## CsTe$_2$O$_6$ (Fd-3m, cubic)
rMS-RPBEl results
density of states within about 0.4 eV of the Fermi energy: 0.059 states/eV per atom

## TlCuF3 (I4/mcm), neutral F vacancy (2-fold site), 30-atom cell
r²SCAN+SOC results
density of states within about 0.4 eV of the Fermi energy: 0.302 states/eV per atom

## BaMg$_{11}$Zn (P-1, triclinic), neutral antisite Zn on the Mg sublattice (next to 2 Ba, 9 Mg and 1 Zn), 26-atom host supercell
r2SCAN meta-GGA results
density of states within about 0.4 eV of the Fermi energy: 0.424 states/eV per atom

## Rh2Ni2AsP (P4mm), Bi substituting for As, 1 in 4
DFT (PBEsol) results
density of states within about 0.4 eV of the Fermi energy: 0.259 states/eV per atom

## TaZn$_2$Ga$_4$ (I4/mmm, tetragonal), neutral native Ga interstitial, 28-atom host supercell
DFT (PBEsol) results
density of states within about 0.4 eV of the Fermi energy: 0.360 states/eV per atom

## CaPt4Au8 (C2/m), neutral Au vacancy (next to 5 Au, 1 Ca and 4 Pt), 26-atom cell
DFT (PBEsol) results
density of states within about 0.4 eV of the Fermi energy: 0.479 states/eV per atom

## Pt$_4$AuZn$_{10}$ (C2/m, monoclinic), neutral antisite Au on the Pt sublattice (site 1 of 2), 45-atom host supercell
HSE06 hybrid DFT results
density of states within about 0.4 eV of the Fermi energy: 0.279 states/eV per atom

## VW$_4$CN$_4$ (P3m1, trigonal), substitutional P impurity at the N site (site 4 of 4), on 1 of 16 sublattice sites
HSE06 hybrid DFT results
density of states within about 0.4 eV of the Fermi energy: 0.284 states/eV per atom